Computed values

TiO$_{2}$ (space group C2, no. 5) by r2SCANh → magnetic moment 0.00 μB/atom
RbNiFeCl$_{6}$ (space group P312, no. 149) by DFT-r2SCAN → magnetic moment 0.78 μB/atom